First-principles data

ZnIn$_2$ (Fm$\bar{3}$m), neutral Zn-on-In antisite ($\mathrm{Zn_{In}}$), 24-atom host supercell by DFT-r2SCAN (remark: doubtful) -> density of states within about 0.4 eV of the Fermi level 0.329 states/eV per atom
NbB$_2$ (P$\bar{3}$m1), Si incorporated on the Nb sublattice ($\mathrm{Si_{Nb}}$), substituted fraction x = 1/18 by HISS -> density of states within about 0.4 eV of the Fermi level 0.264 states/eV per atom
CaLa$_3$Te$_4$ (P6$_3$/mmc), Se incorporated on the Te sublattice ($\mathrm{Se_{Te}}$) (next to 3 Ca and 3 La), dopant: Se, 3.12% by DFT-HSE06 -> density of states within about 0.4 eV of the Fermi level 0.458 states/eV per atom
Zr$_2$Si (I4/mcm) by HSEsol -> density of states within about 0.4 eV of the Fermi level 0.388 states/eV per atom